Simulation summary

Within RPBE, an Os monomer on Ir(111) (remark: the same calculation in r2SCAN+rVV10 missed its lab check on barriers; functionals disagree on its spin) is found to have a hopping diffusion barrier in the easiest direction of 0.479 eV.
an isolated V atom on 2×1-reconstructed Si(100) with each dimer atom capped by one Cl was studied in DFT (PBEsol) (remark: the same calculation in r2SCAN+rVV10 missed its lab check on barriers; the adatom is metastable, as it's lower once it enters or rearranges the surface; it may sink or react before it hops), where its hopping diffusion barrier in the easiest direction equals 0.879 eV.
Within DFT (PBEsol), an Os monomer on Cu(100) (remark: the same calculation in r2SCAN+rVV10 missed its lab check on barriers) is found to have a hopping diffusion barrier in the easiest direction of 1.146 eV and a barrier for exchange with a surface atom of 0.594 eV.
Within RPBE, a single Re adatom on bare TaC(100) (remark: the same calculation in r2SCAN+rVV10 missed its lab check on barriers; functionals disagree on its spin) is found to have a hopping diffusion barrier in the easiest direction of 0.321 eV.
Within r²SCAN+rVV10, a single Pd adatom on Mo(211) (remark: this method missed its lab check on barriers; the slab's magnetism may be an artefact) is found to have a hopping diffusion barrier in the easiest direction of 0.302 eV and a hopping diffusion barrier in the second easiest direction of 1.280 eV.
Within rev-vdW-DF2, a single Ti adatom on monolayer h-BN under 3% of biaxial tension (remark: the same calculation in r2SCAN+rVV10 missed its lab check on barriers; a closer site of lower spin may have been missed) is found to have a hopping diffusion barrier in the easiest direction of 0.226 eV.
a H monomer on Zn(0001) was studied in r²SCAN+rVV10 (remark: this method missed its lab check on barriers), where its hopping diffusion barrier in the easiest direction equals 0.103 eV.
Within DFT (PBEsol), Pb on graphene (one adsorbed atom) (remark: the same calculation in r2SCAN+rVV10 missed its lab check on barriers) is found to have a hopping diffusion barrier in the easiest direction of 0.002 eV.
an isolated Ag adatom on a 1T-HfSe2 monolayer was studied in HSE06//r²SCAN+rVV10 (remark: the same calculation in r2SCAN+rVV10 missed its lab check on barriers; the program warned about an electronic state; may depend on the cell and k-mesh), where its hopping diffusion barrier in the easiest direction equals 0.189 eV.
an individual Cu adatom on Au(111) at +1.5% (tensile) in-plane biaxial strain was studied in RPBE (remark: not checked against measurements), where its hopping diffusion barrier in the easiest direction equals 0.095 eV and its barrier for exchange with a surface atom equals 0.448 eV.
Within RPBE, a Re monomer on Fe(100) (remark: the same calculation in r2SCAN+rVV10 missed its lab check on barriers) is found to have a hopping diffusion barrier in the easiest direction of 0.466 eV and a barrier for exchange with a surface atom of 0.319 eV.
Within RPBE, an Au monomer on Hf(0001) (remark: the same calculation in r2SCAN+rVV10 missed its lab check on barriers; the slab's magnetism may be an artefact) is found to have a hopping diffusion barrier in the easiest direction of 0.208 eV.
Within r²SCAN+rVV10, a single sodium adatom on the (111) surface of TiN with a full monolayer of oxygen where the next nitrogen layer would be (remark: this method missed its lab check on barriers; an idealized termination) is found to have a hopping diffusion barrier in the easiest direction of 0.150 eV.
an Ir monomer on Pt(100) was studied in DFT (PBEsol) (remark: the same calculation in r2SCAN+rVV10 missed its lab check on barriers; functionals disagree on its spin), where its hopping diffusion barrier in the easiest direction equals 1.514 eV and its barrier for exchange with a surface atom equals 0.234 eV.
a single Ti adatom on single-layer WS2 with its in-plane lattice constant expanded by 1.5% in both directions was studied in HSE06//r²SCAN+rVV10 (remark: the same calculation in r2SCAN+rVV10 missed its lab check on barriers), where its hopping diffusion barrier in the easiest direction equals 0.439 eV.
Within RPBE, a single Cu adatom on Al(111) with 0.25 ML Pb substituted into the top layer (remark: not checked against measurements; the adatom is metastable, as it's lower once it enters or rearranges the surface; the added element's arrangement is assumed) is found to have a hopping diffusion barrier in the easiest direction of 0.642 eV and a barrier for exchange with a surface atom of 0.457 eV.
a single Ta adatom on bare CoSi2(111), ending in a Si-Co-Si trilayer was studied in rev-vdW-DF2 (remark: the same calculation in r2SCAN+rVV10 missed its lab check on barriers), where its hopping diffusion barrier in the easiest direction equals 2.236 eV.
Within r²SCAN+rVV10, a single S adatom on W(211) (remark: this method missed its lab check on barriers; the program warned about an electronic state; the slab's magnetism may be an artefact) is found to have a hopping diffusion barrier in the easiest direction of 0.300 eV and a hopping diffusion barrier in the second easiest direction of 0.460 eV.
Within RPBE, a single Fe adatom on bare NiAl(110) (remark: the same calculation in r2SCAN+rVV10 missed its lab check on barriers) is found to have a hopping diffusion barrier in the easiest direction of 0.399 eV and a hopping diffusion barrier in the second easiest direction of 0.437 eV.
Na_1 on clean GaN(10-10) was studied in r²SCAN+rVV10 (remark: this method missed its lab check on barriers; may depend on the cell and k-mesh), where its hopping diffusion barrier in the easiest direction equals 0.117 eV.
S_1 on clean RuAl(110) was studied in r²SCAN+rVV10 (remark: this method missed its lab check on barriers; the program warned about an electronic state; the slab's magnetism may be an artefact), where its hopping diffusion barrier in the easiest direction equals 0.729 eV.
a single rhodium atom supported on bare m-HfO2(-111) was studied in r²SCAN+rVV10 (remark: this method missed its lab check on barriers; the adatom is metastable, as it's lower once it enters or rearranges the surface; it may sink or react before it hops), where its hopping diffusion barrier in the easiest direction equals 0.667 eV and its hopping diffusion barrier in the second easiest direction equals 0.846 eV.
a Mg monomer on Zr(0001) was studied in r²SCAN+rVV10 (remark: this method missed its lab check on barriers; the slab's magnetism may be an artefact), where its hopping diffusion barrier in the easiest direction equals 0.036 eV.
Within r²SCAN+rVV10, P adatom on bare WC(0001), W-terminated (remark: this method missed its lab check on barriers) is found to have a hopping diffusion barrier in the easiest direction of 0.615 eV.